{"formula": "2H-aluminum nitride", "case": "B_i diffusion, path: the lowest for long-range travel within one plane, charge +3", "xc": "r²SCAN", "remark": "not checked against measurements", "migration energy ΔEm [eV]": 1.11, "migration volume (positive if pressure raises the barrier) [Å^3]": 1.4, "∂Em/∂ε_biax in the (001) plane, tensile strain positive [meV/%]": -103, "(∂Em/∂ε)_min over orientations, uniaxial stress along [100], tension positive [meV/%]": -67, "largest (most positive) strain coefficient of the migration energy among orientations, under uniaxial tension along [100] [meV/%]": 15}
{"formula": "Si segregated at the Σ9 (114)[1-10] symmetric tilt grain boundary in bcc W", "case": "area per solute atom of 0.85 nm²", "xc": "PBEsol", "remark": "only its sign in r2SCAN was checked against measurements", "Δ(2γ_int) per solute atom in the Rice-Wang model, solute at its most stable site on either fracture surface (negative = embrittling) [eV]": -1.01}
{"formula": "gas-phase ion-pair dissociation e⁻ + AsHF2 → AsF2⁺ + H⁻ + e⁻", "xc": "ωB97M-V//ωB97X-D3(BJ)", "remark": "not checked against measurements", "thermochemical threshold Eth(0 K) [eV]": 11.07}
{"formula": "Heusler ScCu2Ga", "sg": "Fm-3m, cubic", "case": "geometry optimized at the r²SCAN level", "xc": "PBEsol + Boltzmann transport with a constant relaxation time", "remark": "the same calculation in r2SCAN missed its lab check on Hall coefficients for a constant mean free path", "ordinary low-field Hall coefficient RH at 295 K (negative for electrons) [×10⁻¹⁰ m³/C]": 0.201}
{"formula": "reaction Ru(tmm)(CO)3* → Ru(tmm)(CO)2* + CO* on Al-terminated RuAl(100)", "case": "tmm: trimethylenemethane", "xc": "harmonic transition-state theory on RPBE//rev-vdW-DF2", "remark": "DFT didn't follow the whole path", "log₁₀ of the forward rate constant kf (s⁻¹) at 200 °C": 4.3, "log₁₀ of the forward rate constant kf (s⁻¹) at 300 °C": 5.6, "log₁₀ of the forward rate constant kf (s⁻¹) at 400 °C": 6.6, "log10 of the reaction probability per gas-surface collision at 300 °C": -10.2}
{"formula": "amorphous InGaZnO_x (In/Ga/Zn molar ratio 4/2/3)", "case": "O atom (bonded to 1 Ga and 2 Zn at 1.83 to 1.92 Å), sample 6, generated by quenching, no defect introduced", "xc": "HSE06 on r²SCAN geometries", "remark": "such values missed their lab check; a learned potential made the glass", "¹⁷O quadrupolar coupling constant C_Q [MHz]": 3.75}
{"formula": "organosilicate glass (SiCOH) with one methyl group to each Si (modelled as Si22C22O33H66)", "case": "one CH4 molecule, at one cell's bottleneck, centred 1.67 Å from the nearest atom of the undisturbed glass, closest contact H to H 2.10 Å, at the transition state", "xc": "r²SCAN+rVV10", "remark": "the glass is a bond-switching model", "7th highest harmonic frequency from the guest-only partial Hessian [cm^-1]": 1320, "8th highest harmonic frequency from the guest-only partial Hessian [cm^-1]": 1310, "9th highest harmonic frequency from the guest-only partial Hessian [cm^-1]": 1310, "10th highest harmonic frequency from the guest-only partial Hessian [cm^-1]": 370, "11th highest harmonic frequency from the guest-only partial Hessian [cm^-1]": 210, "12th highest harmonic frequency from the guest-only partial Hessian [cm^-1]": 200}
{"formula": "otherwise unpassivated GaAs(110) surface", "case": "reaction AsH2* → AsH* + H* (decomposition of an adsorbed fragment; the group's H moves to a surface As atom that is three or more bonds from its site, and its As atom bonds to a surface As atom that is three or more bonds from its site) at two bonded surface atoms (Ga-AsH2 and As-H), 1.35 nm² surface cell", "xc": "RPBE//r²SCAN+rVV10", "remark": "not checked against measurements", "E_rxn [eV]": 1.50, "reaction energy into the product at the optimal site identified [eV]": 0.87}
{"formula": "amorphous indium zinc oxide (1:5 In:Zn) with one O replaced by N", "xc": "HSE06 (relaxed in HSE06)", "remark": "a learned potential made the glass; not checked against measurements, and a related check on crystals missed", "standard deviation over sites of the effective correlation energy U [eV]": 0.31}
{"formula": "loss of one H atom from adsorbed CH3C(N)NH2 to the Co(0001) surface, leaving CH3C(N)NH* and H*", "xc": "optB88-vdW//rev-vdW-DF2", "remark": "not checked against measurements", "ΔE of reaction with adsorbates at infinite separation [eV]": -0.04}
{"formula": "a free-standing (101) film of 6 cation layers cut from tetragonal (P42/nmc) Hf0.5Zr0.5O2", "case": "indexed on a 3.6 × 3.6 × 5.2 Å cell, Hf and Zr in alternate planes, bare, doped with 2 Y for Hf and 1 O vacancy per 45 Å² cell, dopants in the second cation layer", "xc": "PBEsol on r²SCAN+rVV10 geometries", "remark": "not checked against measurements", "solution energy relative to bixbyite Y2O3 and monoclinic HfO2 [eV per Y]": -0.694, "change in vacuum-level discontinuity on dopant incorporation (surface near the dopants minus remote surface) [eV]": -1.02}
{"formula": "TiO2 (rutile)", "case": "(001) film at 25% of the full misfit strain on WO2, space group I-4, ideal rutile axes with a ≤ b, single domain, T = 0 K, constant strain", "xc": "r²SCAN+rVV10 with PBEsol's Born charges and ε∞", "remark": "this method missed its lab check; its symmetry isn't settled; undoped rutile TiO2 comes out much too soft", "large-signal εr (E ⊥ film plane, ±1 MV/cm)": 403, "P(1 MV/cm) − P(0) along the film normal [μC/cm²]": 35.59, "capacitive energy density at 1 MV/cm (E ⊥ film plane) [J/cm³]": 18.49}
{"formula": "interstitial F segregated to the RuAl(110)/WC-structured TaN(0001) interface with Ta termination of the TaN", "case": "energetically preferred interstitial site, solute coverage of one atom per 1.51 nm², surface unit cells matched 6:10, relative rotation 24.7°, 1.6% and -0.5% strain on TaN", "xc": "r²SCAN", "remark": "not checked against measurements; an idealized interface, with no sites tried inside the TaN", "segregation energy from the RuAl lattice interior, interstitial reference site (negative = stable segregation) [eV]": -2.09}
{"formula": "gaseous [AlBr3]2", "case": "name: aluminium tribromide dimer", "xc": "B2GP-PLYP-D3(BJ)//ωB97X-D3(BJ)", "vertical ionization energy [eV]": 10.70, "adiabatic ionisation energy [eV]": 9.59}
{"formula": "electron-impact ion-pair formation from gas-phase Al(NH3) giving NH3⁺ + Al⁻", "xc": "ωB97M-V//ωB97X-D3(BJ)", "remark": "not checked against measurements; a structure keeps a stray imaginary mode", "thermochemical threshold Eth(0 K) [eV]": 10.25}
{"formula": "GaF3(01-12), fivefold site", "case": "reaction Ga* + 3 F* + 2 CH3OH(g) → Ga vacancy + GaF(OCH3)2(g) + 2 HF(g) at a top Ga atom (originally bonded to 5 F), 2.01 nm² surface cell", "xc": "r²SCAN+rVV10", "remark": "this method missed its lab check on which materials etch", "net reaction energy per atom removed [eV]": 5.23}
{"formula": "PH adsorbed on Al/Co-terminated CoAl(110)", "xc": "RPBE//rev-vdW-DF2", "remark": "the same calculation in rev-vdW-DF2 missed its lab check", "formation energy w.r.t. PH3(g) + H2(g) [eV]": -1.14}
{"formula": "Al5W", "sg": "P6_322, hexagonal", "xc": "PBEsol + Boltzmann transport", "remark": "the same calculation in r2SCAN missed its lab check", "ρa(373 K), phonon-limited [μΩ cm]": 13.1, "electrical resistivity due to phonon scattering at 373 K, current along c [μΩ cm]": 19.8, "orientationally averaged phonon-limited resistivity at 373 K [μΩ cm]": 14.8}
{"formula": "W on Se's site in free-standing monolayer WSe2 (2H) under 2% biaxial tension", "xc": "r²SCAN+rVV10", "equilibrium charge state at midgap [e]": 0.00}
{"formula": "OH-terminated α-cristobalite SiO2(101) (4.9 single silanols/nm²)", "case": "etch step (*O)2SiF2 + HCl(g) + H2O(g) → (*O)SiClF2 + *OH + H2O(g) (HCl breaking the Si-O back bond, with H2O as the proton's relay; once the site has reacted with 1 HF), 1.63 nm² surface cell", "xc": "r²SCAN+rVV10", "remark": "this method missed its lab check on barriers; a better way to the gas may need less; a higher saddle may lie on the way; the saddle covers only a later part of the step; the saddle covers only part of the step", "overall activation energy with desorption included, taken as the largest climb from any state to a later one [eV]": 1.30}
{"formula": "scandium trialuminide", "sg": "Pm-3m, cubic", "case": "unsupported (111) film with a thickness of 3.07 nm, made, conduction along [1-21] at 300 K, 13 atomic planes thick", "xc": "RPBE on rescaled r²SCAN geometries", "remark": "not checked against measurements", "ballistic conductance per width G/W at -0.2 eV relative to the Fermi level [G₀/nm]": 17.5, "ballistic conductance per width G/W at -0.1 eV relative to the Fermi level [G₀/nm]": 15.5, "ballistic conductance per width G/W at +0.1 eV relative to the Fermi level [G₀/nm]": 14.8, "ballistic conductance per width G/W at +0.2 eV relative to the Fermi level [G₀/nm]": 14.8}
{"formula": "indium gallium zinc oxide", "sg": "R3m, rhombohedral", "case": "Cr substitutional on Ga (CrGa), ordered configuration, +1 charge state, 2 unpaired spins, carrier scattering excluded, defect density 1e20 cm⁻³", "xc": "PBEsol (partly with r²SCAN force constants) + T-matrix and Boltzmann transport", "remark": "the same calculation in r2SCAN missed its lab check on dopants that give free carriers; the defect's scattering is probably a little low; leaves out scattering by the defect's spin or reorientation; the real, disordered material conducts heat much less well", "300 K lattice thermal conductivity k⊥c [W m-1 K-1]": 24.4, "lattice thermal conductivity along the c axis at 300 K [W m-1 K-1]": 18.2}
{"formula": "intermediate in the aqueous oxidation of the Si-H bond of Si(GeH3)(SiH3)(OH)-H (a cluster model of SiGe) by HO2⁻", "case": "3 further explicit waters, etchant at 1 mol/L, multistep oxidation; at this point: adduct", "xc": "B3LYP-D4/C-PCM", "length of the Si–H bond to the leaving group [Å]": 1.491}
{"formula": "amorphous InGaZnO_x (In/Ga/Zn molar ratio 1/2/1)", "case": "O atom (bonded to 4 In at 2.05 to 2.28 Å), sample 3, generated by quenching, no defect introduced", "xc": "r²SCAN", "remark": "such values missed their lab check; a learned potential made the glass", "¹⁷O quadrupolar coupling constant C_Q [MHz]": 1.96, "electric-field-gradient (EFG) asymmetry η": 0.36}
{"formula": "nickel monosilicide", "sg": "Pnma, orthorhombic", "case": "Ge_i diffusion, cell setting with b < a < c", "xc": "optB86b-vdW on r²SCAN geometries", "remark": "not checked against measurements", "migration energy along [010] [eV]": 1.55, "barrier to long-range 3D migration [eV]": 1.79, "formation energy of the highest transition state for Ge migration, referenced to bulk Ge [eV]": 4.85, "relative energy of the true interstitial configuration, referenced to the most stable configuration with the atom on a host site [eV]": 1.41, "migration barrier for purely interstitial diffusion, without occupying a host lattice site [eV]": 0.52}
{"formula": "aqueous cleavage of the Ga-O bond of Ga(OH)2(H2O)-OGa(OH)2(H2O) (a cluster model of Ga2O3) by oxalic acid", "case": "3 extra explicit H2O, [etchant] = 1 M, incoming ligand coordinates to the metal first", "xc": "LC-ωPBE-D3(BJ)/SMD//B3LYP-D4", "remark": "this method missed its lab check; no saddle was found, so a constrained structure stands in for it; includes the metal's uptake of water; the metal may hold too few waters; forms with a further bridge, which can be much lower, were left out", "G(TS2) − ΣG(isolated reactants) for the Ga–O bond-forming step at 25 °C [kJ mol⁻¹]": -0.4}
{"formula": "amorphous InGaO_x (In/Ga = 3/1)", "case": "O atom (bonded to 3 In and 1 Ga at 2.02 to 2.36 Å), sample 1, generated by quenching, no defect introduced", "xc": "r²SCAN with semicore states", "remark": "such values missed their lab check; a learned potential made the glass", "¹⁷O quadrupolar coupling constant C_Q [MHz]": -2.50}
{"formula": "isolated neutral Ge–Sn diatomic system", "case": "lowest-energy electronic solution found, vs. two non-interacting atoms", "xc": "scalar-relativistic MP2", "remark": "not checked against measurements", "pair potential V(r) at r = 0.8 Å [eV]": 470.8, "pair potential V(r) at r = 0.9 Å [eV]": 286.2, "pair potential V(r) at r = 1 Å [eV]": 174.0, "pair potential V(r) at r = 1.1 Å [eV]": 107.2, "pair potential V(r) at r = 1.2 Å [eV]": 67.11, "pair potential V(r) at r = 1.3 Å [eV]": 42.40}
{"formula": "H interstitial near the Al2O3–Si(001) interface", "case": "0.2 Å into the Si from interface 2, the lower (001) face of Si against Al2O3, bonded to 1 O at charge +1, bonded to 1 Si at charge -1", "xc": "HSE06", "remark": "one site in one model", "spin-only total magnetic moment of the supercell, charge state -1 [μ_B]": 0.00, "distance from the H atom to its nearest bonded neighbor, Si, in the -1 charge state [Å]": 1.516, "IAO charge of the H atom, charge state -1 [e]": -0.19}
{"formula": "Co(cyclo[CCHCHCHCH]) adsorbed on Si-terminated CoSi2(111)", "xc": "rev-vdW-DF2", "remark": "this method missed its lab check", "energy of formation from Co(s), CH4(g) and H2(g) [eV]": 4.91}
{"formula": "Pca2₁ ZrO2", "case": "film orientation (101), biaxial strain ε = -2%", "xc": "r²SCAN+rVV10", "unit-cell volume per cation site [Å^3]": 33.14, "mean displacement of the anions along the polar axis from the cubic fluorite positions [Å]": 0.306, "mean biaxial stress (tension positive) [GPa]": -8.1}
{"formula": "4H-silicon carbide", "case": "C-vacancy pair (CSi–VSi), 4H polytype, charge -1, spin 3/2, on the hexagonal site of Si and the quasi-cubic site of Si, about Cs symmetry, nucleus: C with 1 C at 1.57 Å and 2 Si at 1.88 to 1.89 Å, with the most spin", "xc": "HSE06", "A_iso(¹³C) [MHz]": 41.3, "anisotropic ¹³C HFC A_aniso (A∥ = A_iso + 2A_aniso) [MHz]": 21.6, "Voronoi atomic spin population ρ [electrons]": 0.720, "Ns↑ − Ns↓ in the atom's PAW sphere [electrons]": 0.030, "site-projected net spin of p character (PAW sphere) [electrons]": 0.365}